DFT results

GLLB-SC run on monoclinic GeO₆Te₂ in #14, +3% strain along the [001] axis, no transverse cell relaxation finished: theoretical band gap = 6.19 eV